Computed values

| Formula | Symmetry | Case | Method | Remark | Result |
|---|---|---|---|---|---|
| reaction Mo(CH3C(CH2)(CH3)N)* → Mo* + CH3C(CH2)(CH3)N* on Mo/Si-terminated tetragonal MoSi2(110) | - | - | optB88-vdW//rev-vdW-DF2 | the same calculation in rev-vdW-DF2 missed its lab check; the saddle has no imaginary mode on a rigid slab | reaction barrier measured from the adsorbed reactant 1.03 eV |
| clean Cu(111) surface | - | reaction [C6H5S]* + HfCp(NMe2)3 → NMe2* + [C6H5S]Hf(C5H5)(NMe2)2 (HfCp(NMe2)3 = (cyclopentadienyl)tris(dimethylamido)hafnium) at a full inhibitor layer of benzenethiol (bound by PhSH → C6H5S* + ½ H2; 5.4 per nm²), 1.48 nm² surface unit cell, gas-phase pressure of 10 Pa | transition-state theory on rev-vdW-DF2//r²SCAN+rVV10 | not checked against measurements; a surface atom is drawn up, over an unknown barrier; an inhibitor lifts off the surface, over an unknown barrier; from a constrained structure, not a true saddle; the product can fall back, so it assumes a further step that takes 1 s; with estimated vibrations | log10 of the net turnover frequency in s⁻¹ at 150 °C, neglecting competing reactions -20.3; log10 of the net turnover frequency in s⁻¹ at 250 °C, neglecting competing reactions -16.3; log10 of the net turnover frequency in s⁻¹ at 350 °C, neglecting competing reactions -13.3 |
| Ca-substituted perovskite SrTiO<sub>3</sub> (4 Ca on Sr sites per 8 formula units) | - | one quasi-random cell, (001) film at -3% biaxial strain, space group P42mc | PBEsol | not checked against measurements; for one orientation of the dopants | average in-plane normal stress (positive in tension) -5.3 GPa |
| near-interface oxygen vacancy in a-HfO<sub>2</sub>/a-InGaZnO<sub>4</sub> | - | 6.4 Å from interface 1 in a-InGaZnO<sub>4</sub>, coordinated by 1 Ga, 2 In and 1 Zn | HISS | one site in one model; one charge is only metastable; the glass itself may hold the carrier; the defect moves or rebonds away from this site; not converged with the cell's size; a lower structure may be missing; the same calculation in HSE06 missed its lab check | (+2/0) charge transition level above the VBM of amorphous InGaZnO<sub>4</sub> 3.93 eV |
| β-Si3N4 | P63/m | Ge on N's site, on the N site with 3 Si neighbours at a mean 1.73 Å, net spin 0 μB at charge +1 and 1 μB at charge 0 | r2SCAN | one charge is never the lowest (negative U); such energies were too low in their lab check | vertical PL energy, conduction band electron captured by the defect at q = +1 0.88 eV; vertical optical transition energy for electron ionization at q = 0 3.21 eV; vertical luminescence energy for valence-band hole capture, initial defect charge 0 1.78 eV; vertical optical ionization energy, hole to the valence band, initial charge state +1 4.11 eV |
| reactant complex of the gas-phase reaction Hf(CH3)2Cp2 + SiF(OH)(OSiH3)2 → Hf(OSiF(OSiH3)2)(CH3)2Cp + CpH | - | singlet; second reactant: a molecular model of a silanol beside a fluoride; surface modeled: silica | r²SCAN-D4//ωB97X-D3(BJ) | not checked against measurements | relative enthalpy ΔH at 298 K (isolated reactants taken as zero) -27.9 kJ mol⁻¹ |
| the reaction MoBr2* → MoBr* + Br* on Si-terminated Mo3Si(110) | - | - | r²SCAN+rVV10//rev-vdW-DF2 | this method puts whole depositions too far uphill | ΔE<sub>r</sub> (each adsorbed species calculated separately) 0.32 eV |
| bare α-Al2O3(0001) | - | Cl atom (bonded to Al of the surface) of the adsorbed product of the step MoCl5 → MoCl4* + Cl*, coverage 0.73 per nm² | r²SCAN ΔSCF on r²SCAN+rVV10 geometries | its lab check passed, but had no case like this; the product may have lower forms | Cl 2p3/2 binding energy (referenced to the vacuum level of the adsorbate-free surface, calibrated to one measured line) 203.48 eV |
| a parallel bilayer of ZrS2 on GaSe sliding from AbbA BcA to AbbA CaB stacking | - | sites lettered from the bottom, anions in capitals, strained to a common lattice | LDA | not checked against measurements | lattice constant 3.658 Å; change in the potential step ΔV = V(vacuum above) − V(vacuum below) 95.5 mV; out-of-plane 2D switchable polarisation (magnitude of ΔP<sub>z</sub>/2) 0.423 pC/m; sliding barrier (out of AbbA BcA stacking) 25.60 meV per unit cell; sliding barrier per area (out of AbbA BcA stacking) 2.210 meV/Å²; sliding barrier (out of AbbA CaB stacking) 3.20 meV per unit cell |
| AlN (aluminum nitride) | - | N<sub>Al</sub>, charge -2, spin 1, about Cs symmetry, nucleus: Al with 4 N at 1.88 to 1.90 Å, 5.41 Å from the atom with the most spin, mean of 2 alike | PBEsol on HSE06 geometries | - | site spin magnetisation (Voronoi-cell integration) 0.003 electrons |
| CH<sub>3</sub>CH<sub>2</sub>OH adsorbed on the Ru(0001) surface with 1.9 preadsorbed Cp ligands per nm² | - | in-plane cell area 1.59 nm² | RPBE//rev-vdW-DF2 | the same calculation in rev-vdW-DF2 missed its lab check on clean surfaces; the clean surface's cell may differ in width | ΔΔE_ads vs. clean surface (positive = weaker binding) 0.35 eV |
| AlMe3 adsorbed on hydroxylated wurtzite ZnO(0001), with 5.6 bridging OH per nm² | - | non-dissociative adsorption, θ = 0.92 nm⁻² | ωB97M-V//r²SCAN+rVV10 | not checked against measurements; partly dissociated, with a bond stretched by over 18%; the slab has an unscreened polarization field; at best metastable, as a reacted form is lower in r2SCAN+rVV10; a bond of the surface opens | binding energy relative to ½ Al2Me6(g) (negative = more stable than the free dimer) -1.78 eV |
| adlayer of NH<sub>3</sub> on Al-terminated γ-TiAl(110) | - | in-plane cell area 1.37 nm² | optB88-vdW//rev-vdW-DF2 | not checked against measurements | ΔE<sub>ads</sub> per adsorbate (mean, 0.7 nm^-2, negative = exothermic) -0.88 eV; ΔE<sub>ads</sub> per adsorbate (mean, 2.9 nm^-2, negative = exothermic) -0.73 eV; ΔE<sub>ads</sub> per adsorbate (mean, 4.4 nm^-2, negative = exothermic) -0.61 eV; ΔE<sub>ads</sub> per adsorbate (mean, 5.8 nm^-2, negative = exothermic) -0.52 eV |
| borophosphosilicate glass with a 3:2:14 molar ratio of boron to phosphorus to silicon (model composition Si<sub>28</sub>B<sub>6</sub>P<sub>4</sub>O<sub>75</sub>) | - | one NO molecule, at the bottleneck of one simulation cell, in a ring of 5 Si, 1 B, 1 P and 7 O atoms, centered 1.95 Å from the nearest atom of the unperturbed glass, shortest contact N–O 2.36 Å | PBE0-D3(BJ) on r²SCAN+rVV10 geometries | not checked against measurements; the glass is a bond-switching model; the search can miss sites where the gas takes an electron or reacts | E<sub>a</sub> for permeation (highest transition state on the easiest route through the glass vs. the free gas) 0.68 eV; bottleneck energy of the easiest diffusion path through the glass, relative to the most stable site 0.92 eV |
| wurtzite-type BeO with zinc substituted on 4.17% of the cation sites | - | σ = 0, single SQS configuration, Be<sub>46</sub>Zn<sub>2</sub>O<sub>48</sub> | HSE06 | not checked against measurements | ε<sub>11</sub>^S (static, ⊥ c) 6.87; static dielectric constant along c at fixed strain 7.66; optical dielectric constant normal to the c-axis 2.97; ε∞ (E ∥ c) 3.02 |
| Si-O cleavage by aqueous HF/CH3COOH in a Si(OSiH<sub>3</sub>)F<sub>2</sub>-OSiH<sub>3</sub> cluster representing SiO<sub>2</sub> | - | associative mechanism, 3 additional explicit waters, preformed etchant complex at 1 mol/L | PBE0-D3(BJ)/SMD//B3LYP-D4 | this method missed its lab check; in ωB97M-V/SMD it lies below a neighboring minimum, so is no barrier from that side | ΔG(TS2, Si–O cleavage + H transfer) vs. separated reactants at 25 °C 45.0 kJ mol⁻¹ |
| silicon dangling bond back-bonded to three silicon atoms near the interface of HfSiO<sub>4</sub> with Si(001) | - | 0.6 Å into the Si from interface 1, the upper (001) face of Si against HfSiO4, total charge 0, reaction: Si• + H2O → Si-OH + H | HSE06 | one path at one site in one model; the released atom ends up bonded, not free; an end point may not be fully relaxed; the path dips below its end; the products have a lower arrangement; not checked against measurements | relative energy of the final state (zero: separated neutral dangling bond and H<sub>2</sub>O gas molecule) 0.22 eV |
| H interstitial in amorphous In-Ga-Zn-O (In:Ga:Zn = 1:3:2) | - | mean over O[1In+2Ga] environments | r2SCAN | a learned potential made the glass; not checked against measurements | E − ⟨E⟩ over O sites at q = +1 0.12 eV |
| the reaction MoCl5(g) + 5/2 CH3CH2OH(g) → Mo(s) + 5/2 CH3CHO(g) + 5 HCl(g) | - | - | optB88-vdW//rev-vdW-DF2 | this method missed its lab check, putting depositions too far uphill | ΔE<sub>el</sub> for the reaction 3.12 eV; free energy of reaction, ΔG<sub>r</sub>, at 200 °C and a partial pressure of 1 bar for each gas -0.16 eV; free energy of reaction, ΔG<sub>r</sub>, at 300 °C and a partial pressure of 1 bar for each gas -0.70 eV; free energy of reaction, ΔG<sub>r</sub>, at 400 °C and a partial pressure of 1 bar for each gas -1.25 eV |
| amorphous InGaZnO<sub>4</sub> cooled from the melt at 270 K/ps | - | Ga atom (neighbours O at 1.84, 1.91 and 1.96 Å; H at 1.56 Å; nearest metal Zn at 3.02 Å; 1.56 Å from the defect) at interstitial H (charge -1; as H on metal; nearest metals Ga at 1.6 Å, Zn at 2.5 Å, Zn at 2.8 Å, Ga at 3.1 Å and Ga at 3.2 Å) | LAK ΔSCF on r²SCAN geometries | not checked against measurements; a learned potential made the glass; usually not the lowest form at this charge; without the cell's charged background, about 0.2 eV higher per unit of positive charge | E<sub>B</sub>(Ga 2p) − ⟨E<sub>B</sub>(Ga 2p, defect-free film)⟩ -0.59 eV |
| Ti(cyclo[CCHCHCHCH])(CH3)2Cp adsorbed on Si-terminated TiSi(210) (axes b < c < a) | - | - | RPBE//rev-vdW-DF2 | the same calculation in rev-vdW-DF2 missed its lab check | formation energy E<sub>f</sub> with respect to solid titanium and gaseous CH<sub>4</sub> and H<sub>2</sub> 13.98 eV |
| N at 7 atoms per nm² sandwiched by MnP-type NiSi(010) on either side | - | stacking from bottom to top, close-packed rows parallel | LAK + Landauer transport | the same calculation in r2SCAN missed its lab check on sharp joins of pure metals; an idealized interface | RA product 2.46 fΩ m²; mean electron reflection probability 57.7 %; Landauer G/A 0.2345 ×10¹⁵ S/m² |
| non-crystalline RuO<sub>2</sub> skin on Ru(0001) carrying 3.8 OH groups per nm² (native oxide of ruthenium, modelled) | - | reaction O-H* + Hf(NMe2)4 → O-Hf(NMe2)3* + HNMe2 (Hf(NMe2)4 = tetrakis(dimethylamido)hafnium) at a full inhibitor layer of aniline (bound by aniline + OH* → C6H6N* + H2O; 3.8 per nm²), less one molecule per cell,, A = 1.57 nm² per cell | r²SCAN+rVV10 | its electronic state is in doubt; one patch of a glass that a learned potential made | Bader net atomic charge of the reacting O at the saddle point -1.18 e; Bader net atomic charge of the reacting H at the saddle point 0.55 e; Bader net atomic charge of the reacting Hf at the saddle point 2.51 e; Bader net atomic charge of the reacting N at the saddle point -1.24 e |
| amorphous indium gallium zinc oxide with an atomic ratio of In:Ga:Zn = 3:1:2 | - | O atom (bonded to 1 In and 3 Zn; to 1 Ga and 3 Zn without the defect; 2.61 Å from the defect) at an O vacancy (charge +2; the missing O was bonded to 1 In, 2 Ga and 1 Zn; nearest metals Zn at 2.0 Å, In at 2.1 Å, Ga at 2.2 Å, Ga at 2.3 Å and In at 3.7 Å) | r2SCAN | such values missed their lab check; a learned potential made the glass; includes a lasting rearrangement of the glass | nuclear quadrupole coupling constant C_Q of ¹⁷O 4.68 MHz; asymmetry η<sub>Q</sub> of the quadrupole coupling tensor 0.14 |
| silicon (100)-(2×1) with a single hydrogen on each dimer atom | - | etch step H2O2(g) → H2O (near the surface, with no covalent bond to it) + O (on its neighbour Si), with the surface's Si-Si parted (the first reaction of H2O2 near the C-Si dimer bond of (*Si)2(*SiH)CH; C in place of the reacting Si atom), surface area of 1.18 nm² per cell | r²SCAN+rVV10 | - | O-O distance at the transition state, a bond that the reaction breaks 1.72 Å; lower bound on the magnitude of the transition-state imaginary frequency 592 cm^-1 |
| SnCl(NH<sub>2</sub>)<sub>2</sub>⁻ + NH<sub>2</sub> channel of dissociative attachment to SnCl(NH<sub>2</sub>)<sub>3</sub> in the gas phase | - | - | PBE0-D3(BJ)//ωB97X-D3(BJ) | not checked against measurements | thermochemical threshold at 0 K 0.31 eV |
| gaseous RuI2(CO)3 | - | name: tricarbonyldiiodoruthenium | PBE0-D3(BJ)//ωB97X-D3(BJ) | not checked against measurements; probably a little low, as the bonds to iodine come out too short | vertical electron affinity (VEA) 2.54 eV; vertical detachment energy of the anion 3.13 eV |
| intermediate species in the vapor-phase ligand exchange of WBr5 with BH3 producing WHBr4 and BH2Br | - | doublet, with both the old and the new bonds | r²SCAN-D4//ωB97X-D3(BJ) | not checked against measurements; strong spin-orbit coupling is left out | relative enthalpy ΔH at 298 K (isolated reactants taken as zero) -85.3 kJ mol⁻¹ |
| intermediate in the gas-phase formation of WO(CH<sub>3</sub>)F<sub>3</sub> and Al(CH<sub>3</sub>)<sub>2</sub>F from WOF<sub>4</sub> and Al(CH<sub>3</sub>)<sub>3</sub> via ligand exchange | - | singlet state, old and new bonds both present | ωB97M-V//ωB97X-D3(BJ) (ωB97X-V for some structures) | not checked against measurements | relative enthalpy ΔH at 298 K (isolated reactants taken as zero) -72.0 kJ mol⁻¹ |
| 4-layer stack of H-MoTe2 in AbA CaC AcA CaC stacking | - | atomic planes listed from the bottom, A/B/C for anions and a/b/c for cations | LDA | not checked against measurements | lattice constant (fixed at the monolayer value) 3.465 Å; electrostatic potential offset between vacuum plateaus (top minus bottom) 69.2 mV; vertical 2D polarization (up is positive) 0.613 pC/m |
| Br + Zr system (two neutral atoms in free space) | - | lowest-energy electronic solution found, head-on encounter, energy as E<sub>CM</sub> | scalar-relativistic PBE0 | not checked against measurements | r<sub>min</sub> at 1 eV 1.861 Å; r<sub>min</sub> at 3 eV 1.795 Å; r<sub>min</sub> at 10 eV 1.645 Å; r<sub>min</sub> at 30 eV 1.433 Å; r<sub>min</sub> at 100 eV 1.146 Å; r<sub>min</sub> at 300 eV 0.878 Å |
| Sb + Xe system (two neutral atoms in free space) | - | pair energy minus the sum of the isolated-atom energies, lowest state found | scalar-relativistic CCSD(T) | not checked against measurements | interaction potential at an internuclear distance of 1.4 Å 72.68 eV; interaction potential at an internuclear distance of 1.5 Å 51.75 eV; interaction potential at an internuclear distance of 1.6 Å 36.95 eV; interaction potential at an internuclear distance of 1.8 Å 18.87 eV; interaction potential at an internuclear distance of 2 Å 9.732 eV; interaction potential at an internuclear distance of 2.2 Å 5.211 eV |